First-principles data

- HgNb₆Te₈ (P-3): r2SCAN+rVV10 average volume per atom 24 Å3/atom
- AuSiP (R3m): HSE06 with spin-orbit coupling spin splitting at the bottom of the conduction band with the HSE06 hybrid functional 89 meV, energy gap E_g from the HSE06 hybrid functional with spin–orbit interaction 1.32 eV, valence-band-edge spin splitting calculated with HSE06 34 meV, direct–fundamental bandgap difference ΔE_g in HSE06 with SOC 0.08 eV, ΔE_valley (VBM, HSE06) 34 meV
- ilmenite-type MgSnO₃ (R-3): derived from HSE06, and from the Bethe-Salpeter equation (on r2SCAN's bands, from G0W0's gap), with any spin-orbit correction lowest bright exciton energy (incl. any SOC shift) 5.22 eV
- BiCo₂O₆ (P4₂/mnm): r²SCAN crystallographic density D_x 7.49 g/cm3, energy above the convex hull of competing phases 120 meV per atom, cohesive energy per atom 4.19 eV per atom, total density of states (TDOS) at E_F 0.17 per eV per atom
- Ba₂YNbO₆ (Fm-3m): r2SCANh formation energy per atom -3.4 eV per atom
- NaHf₃N₄ (P6₃/mmc): r²SCAN B_0 165 GPa
- Ti₉SnO₂₀ (I-4): r²SCAN magnetic moment 0.0 μB/atom
- defect chalcopyrite ZnGa₂Te₄: Boltzmann equation in the hybrid HSE06 relative coherence contribution to the lattice thermal conductivity at room temperature (BTE, HSE06) 0.77 %, ratio of largest to smallest principal lattice thermal conductivity at room temperature from the phonon Boltzmann equation at the HSE06 level 1.22, lattice thermal conductivity along the least conductive direction at room temperature (BTE, HSE06) 4.88 W/(m·K), mode-averaged relative phonon linewidth ⟨Γ/ω⟩ (HSE06 + BTE, 300 K) 0.84 %, orientationally averaged κ_ph at room temperature from the BTE with HSE06 force constants 5.24 W/(m·K), orientation-averaged phonon thermal conductivity at room temperature for a crystallite size of 20 nm, calculated with the HSE06 hybrid functional 1.35 W/(m·K)
- Ti₂VMo₂ (R-3m): r²SCAN formation energy per atom -0.1 eV per atom
- PbSn₃Se₄ (Pm): HSE theoretical minimum direct band gap 1.33 eV
- Ni3InGa2 (P6/mmm), (30-31) surface, no spin: r²SCAN E_surf 1.6 J m-2
- SrMg₂Al₂N₄ (Cm): r2SCANh theoretical minimum direct band gap 3.94 eV, theoretical electronic band gap E_g with SOC included 3.80 eV, crystallographic density D_x 3.71 g/cm3, energy above the convex hull of competing phases 15 meV per atom